| Compound | Symmetry | System | Theory | Remark | Result | observed |
|---|---|---|---|---|---|---|
| GdFeO3-type LaO3Ti | - | zirconium-for-titanium substitution (Zr_{Ti}), substitution level 1/8 | GGA-PBEsol | doubtful: the cells may be in different spin or electronic states, so their differences needn't come from the stated change | density of states within about 0.4 eV of the Fermi level 0.476 states/eV per atom | - |
| B2CoGd | Cc | - | BEEF-vdW | - | magnetic moment 1.75 μB per atom | - |
| chalcopyrite AgInS2 | - | zirconium-for-silver substitution (Zr_{Ag}), substitution level 1/10 | DSH | - | theoretical widest gap near the Fermi level 1.152 eV; net spin moment of the cell 1 μB; largest spin moment on one atom 0.654 μB | undoped AgInS2 (chalcopyrite, I-42d): band gap = 1.9 eV (298 K, low-temperature form) |
| (11-20) NSc2Sn surface | P63/mmc | 8.2-Å-thick slab | r²SCAN | - | density of states within about 0.2 eV of the Fermi level 0.559 states/eV per atom | - |
| (100) NaNiO2 surface | Pmmn | 7.0-Å-thick slab | GGA-PBEsol | doubtful | work function 4.22 eV | - |
| (010) Ba4Bi2S surface | C2/m | 9.6-Å-thick slab | GGA-PBEsol | - | electron affinity 2.07 eV | - |
| AlHfNiPd | P63mc | neutral palladium-on-hafnium antisite (Pd_{Hf}), 32-atom simulation cell | r²SCAN | - | mean outward shift of the defect site's first shell of neighbours -0.027 Å; largest shift of a host atom 0.133 Å | - |
| AlGa6La8Tl | Fmm2 | - | GGA-PBEsol | - | density of states within about 0.4 eV of the Fermi level 1.120 states/eV per atom; energy of mixing from La4Ga3Al and La4Ga3Tl in the Pmm2 structure 1.301 meV/atom | - |
| Ag2CuS4Ti | I-42m | chromium-for-titanium substitution (Cr_{Ti}), substitution level 1/4 | HSE | - | density of states within about 0.4 eV of the Fermi level 0.349 states/eV per atom | - |
| (10-11) CdCo2F6 surface | P-31m | 13.2-Å-thick slab | HSE | - | mean distance to the nearest neighbour 2.035 Å; distance between the film's outermost nuclei 12.36 Å; shortest distance between two atoms 1.946 Å | - |
| TiSiO4 | P-421m | (100) surface, 8.7 Å film | HSE | - | theoretical smallest direct gap 3.896 eV | - |
| ordered Bi2Te0.5S2.5 | Pmn21 | - | HSE06+D3 | - | density 6.948 g/cm³; mean distance to the nearest neighbour 2.674 Å; lattice constant a 4.035 Å; lattice constant b 11.76 Å; lattice constant c 11.32 Å; mean distance from S to its 3 nearest neighbours 2.770 Å | - |